InGaAsBi in R3m, on the lattice of InGaAsSb / GGA-PBEsol / B0 61 GPa
Mg₃ZnGe₂O₈ in R3̄m / rigid-ion Morse (force field) / B0 173 GPa